Calculations on Sb substituting for Ti in TiCr2 in Fd-3m (25% Sb) with HSE06 hybrid DFT yield a N(E) within ~0.4 eV of E<sub>F</sub> of 0.397 states/eV per atom.

With r2SCAN+SOC, we obtain for a neutral missing In atom (v<sub>In</sub>) in barium gold indium germanide (BaAuIn<sub>2</sub>Ge) in I4mm (25-atom supercell) a N(E) within ~0.4 eV of E<sub>F</sub> of 0.325 states/eV per atom.

Calculations on Sn<sub>3</sub>Te<sub>2</sub>S<sub>2</sub> in P-1 with HSE06 hybrid DFT yield a N(E) within ~0.4 eV of E<sub>F</sub> of 0.311 states/eV per atom.

With GGA-PBEsol, we obtain for a neutral missing Si atom (v<sub>Si</sub>) (site 6 of 7) in ordered Sn<sub>0.5</sub>Si<sub>3.5</sub>C in Cm (30-atom supercell) a N(E) within ~0.4 eV of E<sub>F</sub> of 0.107 states/eV per atom.

With HSE06 hybrid DFT, we obtain for Ta3W5 in R32 a N(E) within ~0.4 eV of E<sub>F</sub> of 0.568 states/eV per atom.

Calculations on La<sub>2</sub>Ru<sub>3</sub>Ni intermetallic in R-3m with r2SCAN+rVV10 yield a N(E) within ~0.4 eV of E<sub>F</sub> of 0.839 states/eV per atom.

With HISS, we obtain for Ru-site Gd (Gd<sub>Ru</sub>) in B2 RuAl (6.25% Gd doping) a N(E) within ~0.4 eV of E<sub>F</sub> of 0.371 states/eV per atom, a DOS spin polarization near E<sub>F</sub> of 0.88 %, a net spin magnetic moment per cell of 8.122 μB and a largest on-site spin moment of 7.261 μB.

With r2SCAN+SOC, we obtain for N-site P (P<sub>N</sub>) in hafnium indium nitride (Hf<sub>2</sub>InN) in R-3m (1-in-7 replacement) a N(E) within ~0.4 eV of E<sub>F</sub> of 0.362 states/eV per atom.

Calculations on a neutral Ca vacancy in CaNi2Ga2 in I4/mmm (25-atom cell) with r2SCAN meta-GGA yield a N(E) within ~0.4 eV of E<sub>F</sub> of 0.581 states/eV per atom.

Calculations on Bi-site P (P<sub>Bi</sub>) in LaYBi<sub>2</sub> intermetallic in R-3m (1-in-14 replacement) with GGA-PBEsol yield a N(E) within ~0.4 eV of E<sub>F</sub> of 0.209 states/eV per atom.

With GGA-PBEsol, we obtain for a neutral missing Mo atom (v<sub>Mo</sub>) in Ti<sub>6</sub>Mo<sub>2</sub>SiC<sub>3</sub> in C2 (24-atom supercell) a N(E) within ~0.4 eV of E<sub>F</sub> of 0.777 states/eV per atom.

With BEEF-vdW, we obtain for a neutral missing Ca atom (v<sub>Ca</sub>) (site 2 of 2) in calcium iridium silicide (Ca<sub>2</sub>IrSi) in R3m (28-atom supercell) a N(E) within ~0.4 eV of E<sub>F</sub> of 0.764 states/eV per atom.

With GGA-PBEsol, we obtain for Nb substituting for Ta (site 1 of 2) in TaWMoP3 in P-6m2 (1 in 6) a N(E) within ~0.4 eV of E<sub>F</sub> of 0.418 states/eV per atom.

With HSE06 hybrid DFT, we obtain for ordered Pt<sub>2</sub>Al<sub>1.5</sub>In<sub>1.5</sub> in Cm a N(E) within ~0.4 eV of E<sub>F</sub> of 0.167 states/eV per atom and a ΔE<sub>mix</sub> vs. P-3m1 Pt<sub>2</sub>In<sub>3</sub> and P-3m1 Pt<sub>2</sub>Al<sub>3</sub> of 32.69 meV per atom.

Calculations on ordered TaWS<sub>3.5</sub>Te<sub>0.5</sub> in P3m1 with r2SCAN+D3(BJ)-ATM+SOC yield a N(E) within ~0.4 eV of E<sub>F</sub> of 0.340 states/eV per atom.

With HSE06 hybrid DFT, we obtain for a neutral Cu-on-Nb antisite (Cu<sub>Nb</sub>) in Nb<sub>2</sub>MoCu intermetallic in P4/mmm (32-atom supercell) a N(E) within ~0.4 eV of E<sub>F</sub> of 0.589 states/eV per atom.

Calculations on Bi substituting for Sn (next to 3 Ni and 3 Pd) in PdAuNiSn2 in P3m1 (1 in 12) with GGA-PBEsol yield a N(E) within ~0.4 eV of E<sub>F</sub> of 0.380 states/eV per atom.

With vdW-DF, we obtain for Cu-site Li (Li<sub>Cu</sub>) in AgCuIn<sub>4</sub> intermetallic in Fmmm (1-in-4 replacement) a N(E) within ~0.4 eV of E<sub>F</sub> of 0.371 states/eV per atom.

Calculations on Si substituting for Ga (next to 6 Mg and 3 Sc) in MgScGa in P31m (1 in 9) with MS0 yield a N(E) within ~0.4 eV of E<sub>F</sub> of 0.494 states/eV per atom.

With vdW-DF-C09, we obtain for La8IrPt5 in I-4 a N(E) within ~0.4 eV of E<sub>F</sub> of 0.881 states/eV per atom.

Calculations on a neutral Pt-on-Ta antisite (Pt<sub>Ta</sub>) in Ta<sub>2</sub>PtAl<sub>3</sub> intermetallic in R-3m (24-atom supercell) with HSE06 hybrid DFT yield a N(E) within ~0.4 eV of E<sub>F</sub> of 0.321 states/eV per atom.

With BEEF-vdW, we obtain for a neutral Kr interstitial defect (Kr<sub>i</sub>) in PdCuP<sub>2</sub>O<sub>7</sub> in C2 (33-atom supercell) (remark: not the ground state) a N(E) within ~0.4 eV of E<sub>F</sub> of 0.362 states/eV per atom, a DOS spin polarization near E<sub>F</sub> of -6.55 %, a net spin magnetic moment per cell of 1.694 μB and a largest on-site spin moment of 0.578 μB.

With GGA-PBEsol, we obtain for Ni substituting for Pd in B2 PdCu in Pm-3m (1 in 16) a N(E) within ~0.4 eV of E<sub>F</sub> of 1.137 states/eV per atom, a DOS spin polarization near E<sub>F</sub> of -5.61 %, a net spin magnetic moment per cell of 0.600 μB and a largest on-site spin moment of 0.351 μB.

Calculations on a neutral missing Sn atom (v<sub>Sn</sub>) (site 2 of 2) in beta-LiSn (24-atom supercell) with AM05 yield a N(E) within ~0.4 eV of E<sub>F</sub> of 0.282 states/eV per atom.